- aqueous conversion of [Sr(C6H6O7)(H2O)6] (dodecahedral, singlet, ligand bound by 2 carboxyl O, protonated at alcohol O and carboxyl O) to [Sr(C6H6O7)(H2O)7] (dodecahedral, singlet, ligand bound by 1 carboxyl O, protonated at alcohol O and carboxyl O), balanced by liquid water; ligand, in any protonation state: citrate: r²SCAN-D4/SMD//B3LYP-D4 with no outer waters (remark: not checked against measurements) ΔG°(25 °C) 4.6 kJ/mol
- aqueous conversion of [Ba(C3H3O4)(H2O)8]⁺ (capped square antiprismatic, singlet, ligand bound by 1 carboxyl O, protonated at carboxyl O) to [Ba(C3H3O4)(H2O)7]⁺ (dodecahedral, singlet, ligand bound by 1 carboxyl O, protonated at carboxyl O), balanced by liquid water; ligand, in any protonation state: malonate: r²SCAN-D4/SMD//B3LYP-D4 with no outer waters (remark: not checked against measurements) ΔG°(25 °C) -5.7 kJ/mol
- aqueous conversion of [Co(SO4)(OH)(H2O)4] (octahedral, singlet, ligand bound by 1 sulfuryl O) to [Co(SO4)(OH)(H2O)3] (octahedral, singlet, ligand bound by 2 sulfuryl O), balanced by liquid water; ligand, in any protonation state: sulfate: LC-ωPBE-D3(BJ)/SMD//B3LYP-D4 with no outer waters (remark: not checked against measurements) ΔG°(25 °C) 3.1 kJ/mol
- aqueous conversion of [Fe(C2H4NO2)3] (octahedral, sextet, ligand bound by 3 amine N and 3 carboxyl O) to [Fe(C2H4NO2)2(C2H5NO2)(OH)] (octahedral, sextet, ligand bound by 2 amine N and 3 carboxyl O, protonated at amine N), balanced by liquid water; ligand, in any protonation state: glycinate: ωB97M-V/SMD//B3LYP-D4 with 12 explicit outer waters and a learned potential's vibrations (remark: not checked against measurements; unsure by about 10 kJ/mol) ΔG°(25 °C) 11.0 kJ/mol
- the aqueous conversion of [Cr(C3H2O4)(OH)(H2O)3] (octahedral, quartet, ligand bound by 2 carboxyl O) to [Cr(C3H2O4)(OH)(H2O)4] (octahedral, quartet, ligand bound by 1 carboxyl O), balanced by liquid water; ligand, in any protonation state: malonate: r²SCAN-D4/SMD//B3LYP-D4 with no outer waters (remark: not checked against measurements) ΔG°(25 °C) 32.7 kJ/mol
- aqueous conversion of [Hf(C9H6NO)(OH)5]²⁻ (pentagonal bipyramidal, singlet, ligand bound by 1 phenolic O and 1 ring N) to [Hf(C9H6NO)(OH)5]²⁻ (octahedral, singlet, ligand bound by 1 phenolic O), ligand, in any protonation state: 8-hydroxyquinolinate: r²SCAN-D4/SMD//B3LYP-D4 with no outer waters (remark: not checked against measurements) ΔG°(25 °C) -0.1 kJ/mol
- aqueous conversion of [Hf(C6H4NO2)(OH)3(H2O)2] (capped octahedral, singlet, ligand bound by 1 carboxyl O and 1 ring N) to [Hf(C6H4NO2)(OH)3(H2O)] (octahedral, singlet, ligand bound by 1 carboxyl O and 1 ring N), balanced by liquid water; ligand, in any protonation state: picolinate: ωB97M-V/SMD//B3LYP-D4 with no outer waters (remark: not checked against measurements) ΔG°(25 °C) -17.4 kJ/mol
- the aqueous conversion of [Cr(C2H3O2)2(H2O)4]⁺ (octahedral, quartet, ligand bound by 2 carboxyl O) to [Cr(C2H3O2)2(H2O)3]⁺ (octahedral, quartet, ligand bound by 3 carboxyl O), balanced by liquid water; ligand, in any protonation state: acetate: LC-ωPBE-D3(BJ)/SMD//B3LYP-D4 with no outer waters (remark: not checked against measurements) ΔG°(25 °C) 12.6 kJ/mol
- aqueous conversion of [Cr(CH3N5)(OH)2(H2O)3]⁺ (octahedral, quartet, ligand bound by 1 ring N, protonated at ring N) to [Cr(CH2N5)(OH)(H2O)4]⁺ (octahedral, quartet, ligand bound by 1 ring N), balanced by liquid water; ligand, in any protonation state: 5-aminotetrazolate: ωB97M-V/SMD//B3LYP-D4 with 12 explicit outer waters and a learned potential's vibrations (remark: not checked against measurements; unsure by about 10 kJ/mol) ΔG°(25 °C) 7.0 kJ/mol
- aqueous conversion of [Cu(H2PO2)(H2O)2] (distorted T-shaped, singlet, ligand bound by 1 O) to [Cu(H2PO2)(H2O)] (linear, singlet, ligand bound by 1 O), balanced by liquid water; ligand, in any protonation state: hypophosphite: r²SCAN-D4/SMD//B3LYP-D4 with no outer waters (remark: not checked against measurements) ΔG°(25 °C) 2.8 kJ/mol
- aqueous conversion of [Sn(C3H2O4)(OH)]⁻ (distorted trigonal pyramidal, singlet, ligand bound by 2 carboxyl O) to [Sn(C3H2O4)(OH)(H2O)]⁻ (trigonal pyramidal, singlet, ligand bound by 1 carboxyl O), balanced by liquid water; ligand, in any protonation state: malonate: PBE0-D3(BJ)/SMD//B3LYP-D4 with no outer waters (remark: not checked against measurements) ΔG°(25 °C) 27.1 kJ/mol
- the aqueous conversion of [Zr(HPO4)2(OH)(H2O)2]⁻ (pentagonal bipyramidal, singlet, ligand bound by 4 phosphoryl O, protonated at phosphoryl O ×2) to [Zr(HPO4)2(OH)(H2O)3]⁻ (pentagonal bipyramidal, singlet, ligand bound by 3 phosphoryl O, protonated at phosphoryl O ×2), balanced by liquid water; ligand, in any protonation state: phosphate: ωB97M-V/SMD//B3LYP-D4 with 12 explicit outer waters and a learned potential's vibrations (remark: not checked against measurements; unsure by about 10 kJ/mol) ΔG°(25 °C) 14.0 kJ/mol
- aqueous conversion of [Ti(HPO4)2(OH)2(H2O)]²⁻ (distorted octahedral, singlet, ligand bound by 3 phosphoryl O, protonated at phosphoryl O ×2) to [Ti(HPO4)2(OH)2]²⁻ (octahedral, singlet, ligand bound by 4 phosphoryl O, protonated at phosphoryl O ×2), balanced by liquid water; ligand, in any protonation state: phosphate: r²SCAN-D4/SMD//B3LYP-D4 with no outer waters (remark: not checked against measurements) ΔG°(25 °C) -5.8 kJ/mol
- the aqueous conversion of [Hf(HPO4)(OH)(H2O)4]⁺ (pentagonal bipyramidal, singlet, ligand bound by 2 phosphoryl O, protonated at phosphoryl O) to [Hf(HPO4)(OH)(H2O)5]⁺ (dodecahedral, singlet, ligand bound by 2 phosphoryl O, protonated at phosphoryl O), balanced by liquid water; ligand, in any protonation state: phosphate: PBE0-D3(BJ)/SMD//B3LYP-D4 with no outer waters (remark: not checked against measurements) ΔG°(25 °C) 20.8 kJ/mol
- aqueous conversion of [AsO2(C2O4)(OH)]²⁻ (tetrahedral, singlet, ligand bound by 1 carboxyl O) to [As(C2O4)(OH)5]²⁻ (octahedral, singlet, ligand bound by 1 carboxyl O), balanced by liquid water; ligand, in any protonation state: oxalate: ωB97M-V/SMD//B3LYP-D4 with 12 explicit outer waters and a learned potential's vibrations (remark: not checked against measurements; unsure by about 10 kJ/mol) ΔG°(25 °C) 27.0 kJ/mol
- aqueous conversion of [Ba(HO2)(OH)(H2O)6] (distorted square antiprismatic, singlet, ligand bound by 1 OH, protonated at coordinated O) to [Ba(HO2)(OH)(H2O)5] (dodecahedral, singlet, ligand bound by 1 O and 1 OH, protonated at coordinated O), balanced by liquid water; ligand, in any protonation state: peroxide: ωB97M-V/SMD//B3LYP-D4 with no outer waters (remark: not checked against measurements) ΔG°(25 °C) -11.0 kJ/mol
- the aqueous conversion of [Bi(C3H4N2)2(H2O)6]³⁺ (dodecahedral, singlet, ligand bound by 2 ring N, protonated at ring N ×2) to [Bi(C3H4N2)2(H2O)4]³⁺ (pentagonal pyramidal, singlet, ligand bound by 2 ring N, protonated at ring N ×2), balanced by liquid water; ligand, in any protonation state: imidazole: r²SCAN-D4/SMD//B3LYP-D4 with no outer waters (remark: not checked against measurements) ΔG°(25 °C) 2.5 kJ/mol
- aqueous conversion of [Ce(C5H8NO2)(H2O)7]²⁺ (tricapped trigonal prismatic, doublet, ligand bound by 1 amine N and 1 carboxyl O) to [Ce(C5H8NO2)(H2O)8]²⁺ (capped square antiprismatic, doublet, ligand bound by 1 carboxyl O), balanced by liquid water; ligand, in any protonation state: L-prolinate: r²SCAN-D4/SMD//B3LYP-D4 with no outer waters (remark: not checked against measurements; Ce's f orbital was held fixed, which can move it by several kJ/mol) ΔG°(25 °C) 1.1 kJ/mol
- the aqueous conversion of [TeO(C2H5NO2)(OH)2] (seesaw, singlet, ligand bound by 1 carboxyl O, protonated at amine N) to [TeO(C2H4NO2)(OH)] (seesaw, singlet, ligand bound by 1 amine N and 1 carboxyl O), balanced by liquid water; ligand, in any protonation state: glycinate: LC-ωPBE-D3(BJ)/SMD//B3LYP-D4 with no outer waters (remark: not checked against measurements) ΔG°(25 °C) 20.0 kJ/mol
- aqueous conversion of [Hf(C6H4O2)(H2O)6]²⁺ (dodecahedral, singlet, ligand bound by 2 phenolic O) to [Hf(C6H5O2)(OH)(H2O)5]²⁺ (dodecahedral, singlet, ligand bound by 1 phenolic O and 1 phenolic OH, protonated at coordinated phenolic O), balanced by liquid water; ligand, in any protonation state: catecholate: ωB97M-V/SMD//B3LYP-D4 with no outer waters (remark: not checked against measurements) ΔG°(25 °C) 9.6 kJ/mol
- aqueous conversion of [CuF4(H2O)2]⁻ (octahedral, triplet) to [CuF4]⁻ (square planar, singlet), stoichiometry completed with H₂O(l): r²SCAN-D4/SMD//B3LYP-D4 with no outer waters (remark: not checked against measurements) ΔG°(25 °C) 0.9 kJ/mol
- the aqueous conversion of [Bi(SO4)2(H2O)6]⁻ (distorted dodecahedral, singlet, ligand bound by 2 sulfuryl O) to [Bi(SO4)2(H2O)5]⁻ (square antiprismatic, singlet, ligand bound by 3 sulfuryl O), balanced by liquid water; ligand, in any protonation state: sulfate: PBE0-D3(BJ)/SMD//B3LYP-D4 with no outer waters (remark: not checked against measurements) ΔG°(25 °C) 7.6 kJ/mol
- aqueous conversion of [Ce(C7H5O2)(H2O)7]²⁺ (capped square antiprismatic, doublet, ligand bound by 2 carboxyl O) to [Ce(C7H5O2)(H2O)6]²⁺ (dodecahedral, doublet, ligand bound by 2 carboxyl O), balanced by liquid water; ligand, in any protonation state: benzoate: r²SCAN-D4/SMD//B3LYP-D4 with no outer waters (remark: not checked against measurements; Ce's f orbital was held fixed, which can move it by several kJ/mol) ΔG°(25 °C) 6.1 kJ/mol
- the aqueous conversion of [Co(NO3)3(H2O)3]⁻ (octahedral, quartet, ligand bound by 3 O) to [Co(NO3)3(H2O)]⁻ (capped trigonal prismatic, quartet, ligand bound by 6 O), balanced by liquid water; ligand, in any protonation state: nitrate: r²SCAN-D4/SMD//B3LYP-D4 with no outer waters (remark: not checked against measurements) ΔG°(25 °C) -15.2 kJ/mol
- aqueous conversion of [Sc(C2H7O7P2)(H2O)6]²⁺ (square antiprismatic, singlet, ligand bound by 2 phosphoryl O, protonated at alcohol O and phosphoryl O ×3) to [Sc(C2H7O7P2)(H2O)5]²⁺ (capped trigonal prismatic, singlet, ligand bound by 2 phosphoryl O, protonated at alcohol O and phosphoryl O ×3), balanced by liquid water; ligand, in any protonation state: 1-hydroxyethane-1,1-diphosphonate: r²SCAN-D4/SMD//B3LYP-D4 with no outer waters (remark: not checked against measurements) ΔG°(25 °C) -4.4 kJ/mol
- the aqueous conversion of [Co(NH2OH)3(H2O)3]²⁺ (octahedral, quartet, ligand bound by 1 O on N and 2 amine N, protonated at O on N ×2 and amine N) to [Co(NH2OH)3(H2O)3]²⁺ (octahedral, doublet, ligand bound by 3 amine N, protonated at O on N ×3), ligand, in any protonation state: hydroxylamine: LC-ωPBE-D3(BJ)/SMD//B3LYP-D4 with no outer waters (remark: not checked against measurements) ΔG°(25 °C) 24.8 kJ/mol
- aqueous conversion of [BaF(OH)(H2O)4] (roughly pentagonal pyramidal, singlet) to [BaF(OH)(H2O)3] (trigonal bipyramidal, singlet), stoichiometry completed with H₂O(l): LC-ωPBE-D3(BJ)/SMD//B3LYP-D4 with no outer waters (remark: not checked against measurements) ΔG°(25 °C) 2.7 kJ/mol
- aqueous conversion of [VO(HPO4)(H2O)4] (distorted octahedral, doublet, ligand bound by 1 phosphoryl O, protonated at phosphoryl O) to [VO(HPO4)(H2O)3] (octahedral, doublet, ligand bound by 2 phosphoryl O, protonated at phosphoryl O), balanced by liquid water; ligand, in any protonation state: phosphate: LC-ωPBE-D3(BJ)/SMD//B3LYP-D4 with no outer waters (remark: not checked against measurements) ΔG°(25 °C) -3.7 kJ/mol
- aqueous conversion of [Te(C3H3O4)(OH)3] (seesaw, singlet, ligand bound by 1 carboxyl O, protonated at carboxyl O) to [Te(C3H3O4)(OH)3(H2O)] (square pyramidal, singlet, ligand bound by 1 carboxyl O, protonated at carboxyl O), balanced by liquid water; ligand, in any protonation state: malonate: r²SCAN-D4/SMD//B3LYP-D4 with no outer waters (remark: not checked against measurements) ΔG°(25 °C) 17.1 kJ/mol
- aqueous conversion of [Zr(H3SiO4)2(H2O)6]²⁺ (dodecahedral, singlet, ligand bound by 2 O, protonated at O ×6) to [Zr(H3SiO4)2(H2O)5]²⁺ (capped octahedral, singlet, ligand bound by 2 O, protonated at O ×6), balanced by liquid water; ligand, in any protonation state: silicate: ωB97M-V/SMD//B3LYP-D4 with no outer waters (remark: not checked against measurements) ΔG°(25 °C) -12.7 kJ/mol
- aqueous conversion of [Ce(C2H4NO2)2(OH)(H2O)3] (dodecahedral, doublet, ligand bound by 2 amine N and 2 carboxyl O) to [Ce(C2H4NO2)2(OH)(H2O)2] (pentagonal bipyramidal, doublet, ligand bound by 2 amine N and 2 carboxyl O), balanced by liquid water; ligand, in any protonation state: glycinate: ωB97M-V/SMD//B3LYP-D4 with no outer waters (remark: not checked against measurements) ΔG°(25 °C) -5.4 kJ/mol
- aqueous conversion of [Ti(C2O4)(H2O)4]⁺ (octahedral, doublet, ligand bound by 2 carboxyl O) to [Ti(C2HO4)(OH)(H2O)4]⁺ (octahedral, doublet, ligand bound by 1 carboxyl O, protonated at carboxyl O), balanced by liquid water; ligand, in any protonation state: oxalate: LC-ωPBE-D3(BJ)/SMD//B3LYP-D4 with no outer waters (remark: not checked against measurements) ΔG°(25 °C) 32.3 kJ/mol